Simulation summary

With at 532 nm, r2SCAN carried to HSE06's gap by Miller's rule, we obtain for triclinic LiBrO3·H2O [P1] (wavelength: 532) an effective NLO coefficient at 532 nm for optimised phase-matching angles of 3.61 pm/V, a phase-matched second-harmonic figure of merit d_eff²/n³ at a fundamental wavelength of 532 nm of 3.068 pm²/V², a d_powder(532 nm) of 4.21 pm/V and a maximum second-order NLO coefficient d with the second harmonic co-polarized with the 532 nm pump of 9.45 pm/V.
Calculations on monoclinic BHO4Zn2 [P21] (wavelength: 532) with at 532 nm, r2SCAN carried to HSE06's gap by Miller's rule yield an effective NLO coefficient at 532 nm for optimised phase-matching angles of 0.52 pm/V, a phase-matched second-harmonic figure of merit d_eff²/n³ at a fundamental wavelength of 532 nm of 0.06 pm²/V², a d_powder(532 nm) of 0.68 pm/V and a maximum second-order NLO coefficient d with the second harmonic co-polarized with the 532 nm pump of 1.38 pm/V.